{"formula": "LaNiSn3", "sg": "I4mm", "xc": "r2SCAN meta-GGA", "atomic volume [Å3/atom]": 24.1}
{"formula": "ZnAu₅Ag", "sg": "P4/mmm, tetragonal", "xc": "r2SCAN meta-GGA", "atomic volume [Å3/atom]": 17.8}
{"formula": "AlZnCuRu", "sg": "Pmmm, orthorhombic", "xc": "r2SCAN meta-GGA", "atomic volume [Å3/atom]": 12.9}
{"formula": "HfZnF₆", "sg": "R3̄, rhombohedral", "xc": "r2SCAN meta-GGA", "atomic volume [Å3/atom]": 14.5}
{"formula": "Mn₂OF₃", "sg": "C2/m, monoclinic", "xc": "r²SCAN+U", "atomic volume [Å3/atom]": 12.1}
{"formula": "Am₂MnRaS₅", "sg": "I4/mcm, tetragonal", "xc": "r2SCAN meta-GGA", "atomic volume [Å3/atom]": 23.9}
{"formula": "K2CeNpTe4", "sg": "P2/m", "xc": "r²SCAN+rVV10", "atomic volume [Å3/atom]": 37.3}
{"formula": "C₁₅H₁₇ClO", "sg": "P2₁, monoclinic", "xc": "r²SCAN+rVV10", "atomic volume [Å3/atom]": 9.1}